DFT results

formula	space group	system	theory	remark	result
orthorhombic Sc2YGdO6	Pmn21	-	SCAN+rVV10	-	largest spin moment on one atom 6.836 μB
triclinic Ga5In2P6As	P1	neutral v_{Ga} (site 1 of 5), 42-atom cell, from the pure elements	SCAN+rVV10	doubtful: it includes the strain energy of another functional's geometry	formation energy 4.41 eV
trigonal Ga3As2Sb	P31m	(10-10) surface, 6.2 Å film	DFT-LDA	-	ionization potential 5.40 eV
orthorhombic Au5Rh3Ti	Imm2	-	MS-PBEl	doubtful: it includes the strain energy of another functional's geometry	formation energy -0.19 eV/atom
hexagonal Li3As	P63/mmc	(0001) surface, 15.6 Å film	DFT (r2SCAN)	-	electron affinity 1.72 eV
Fe3Si4	C2/m	(010) surface, 7.2 Å film	r²SCAN+rVV10	-	work function 4.68 eV
monoclinic HfAg2Fr2Se4	C2	Pt_{Ag} (site 1 of 2), 1 in 8	DFT (r2SCAN)	-	lattice constant a 6.304 Å; lattice constant b 14.64 Å; lattice constant c 6.375 Å; mean distance from the doped site to its 4 nearest neighbours 2.558 Å; change in volume per atom -0.987 %
hexagonal SrBa2Cl6	P-62m	-	BLYP+D3	doubtful: it includes the strain energy of another functional's geometry	formation energy -3.14 eV/atom
ScGeBiTe4	R3m	sheet, 1 layer	r²SCAN+rVV10	doubtful	electron affinity 4.97 eV
trigonal Ti2Ge	P31m	Zn_{Ge} (site 1 of 2), 1 in 9	DFT (PBEsol)	-	density of states within about 0.4 eV of the Fermi level 0.803 states/eV per atom
Cu2Al5	R-3m	neutral Cu vacancy, 49-atom cell	r²SCAN+rVV10	-	density of states within about 0.4 eV of the Fermi level 0.327 states/eV per atom
tetragonal RhCaGeSi2	I4mm	(100) surface, 6.2 Å film	DFT (r2SCAN)	doubtful	density of states within about 0.2 eV of the Fermi level 0.401 states/eV per atom